Computed values

Compound; Symmetry; System; Theory; Remark; Result
TaN(001)/a-Al2O3/TaN(001) stack with 4.8 extra O atoms per nm²; -; "added O atom (bonded to 4 Ta at 2.02 to 2.05 Å; 3.3 Å into the electrode from the electrode's outer plane) at interstitial O (3.3 Å into the electrode from the electrode's outer plane) in a stack"; LAK ΔSCF on r2SCAN geometries; "atoms' shifts narrowly missed their lab check; one small model of the interface; the stack has a lower, rebuilt form; includes a wider rearrangement of the stack"; O 1s core-electron binding energy (CEBE) from the Fermi level, with one-line calibration to experiment 531.15 eV
gas-phase electron–RuO2Cl2 collision process yielding the RuOCl2⁺ fragment ion, a neutral O atom and 2 free electrons; -; -; r2SCAN-D4//ωB97X-D3(BJ); not checked against measurements; thermochemical threshold Eth(0 K) 13.70 eV
interstitial O at the metastable form of the coincidence interface of Si-terminated NiSi2(111) with O-terminated α-quartz SiO2(0001); -; solute at its lowest-energy site, one per 0.88 nm², with SiO2 strained 2.4% and 2.4% to fit a 7:4 surface-cell match at 19.1° rotation; r2SCAN; "an idealized interface, with no sites tried inside the SiO2; the partner has distorted; the clean interface may be only metastable"; "shortest O–Si interatomic distance involving the solute 1.65 Å; Q_Bader(O solute) -1.67 e; Voronoi cell volume of the O solute 17.9 Å³"
isolated neutral N–Br atom pair; -; spin-polarized (unrestricted), lowest state found; scalar-relativistic r2SCAN; -; "net number of unpaired electrons at 0.125 Å 2; net number of unpaired electrons at 0.15 Å 2; net number of unpaired electrons at 0.2 Å 0.00; net number of unpaired electrons at 0.25 Å 0.00; net number of unpaired electrons at 0.35 Å 2; net number of unpaired electrons at 0.4 Å 4"
N on O's site in amorphous In-Ga-Zn oxide (In:Ga:Zn = 2:3:1); -; at an O site originally bonded to Ga at 1.84 Å, Ga at 1.85 Å, In at 2.16 Å; HSE06; "a learned potential made the glass; not checked against measurements, and a related check on crystals missed; one site in one model"; "O-vacancy filling reaction energy vs. ½N2 (q_empty = 0, q_filled = -1, EF at CBM, favorable below zero) -0.42 eV; O-vacancy filling reaction energy vs. ½N2 (q_empty = +2, q_filled = -1, EF at CBM, favorable below zero) -0.85 eV"
B2H6 on unpassivated AlN(10-10); -; coverage 1.08 per nm², reacted: 1 of its B on 1 N, 1 of its B on 1 Al, rearranged, and in the adsorbate 1 B-H bond opened; HSE06-D3//r2SCAN+rVV10; "not checked against measurements; other products may be lower"; reactive adsorption energy relative to the gas-phase molecule (negative = exothermic) -2.68 eV
Se adatom on freestanding monolayer 1T-SnSe2; -; -; r2SCAN+rVV10; such values missed their lab check; "transition level (0/+2) above Ev 0.10 eV; transition level (0/+2) below Ec 1.00 eV; CTL (+2/0) w.r.t. vacuum -6.23 eV"
BN; F-43m; Zn on B's site, charge -1, no free-carrier scattering; r2SCAN + T-matrix and Boltzmann transport; "this method missed its lab check on dopants that give free carriers; the defect's scattering is probably a little low"; "κL at room temperature with 1 × 10¹⁷ defects/cm³ 811 W/(m·K); phononic thermal conductivity at room temperature with 1 × 10¹⁸ defects per cubic centimeter 784 W/(m·K); kL (300 K, defect conc. 1e19 cm⁻³) 655 W/(m·K); κ_latt(300 K) at a defect concentration of 1×10²⁰ cm⁻³ 346 W/(m·K); lattice thermal conductivity at room temperature for a defect concentration of 1 × 10²¹ cm⁻³ 108 W/(m·K)"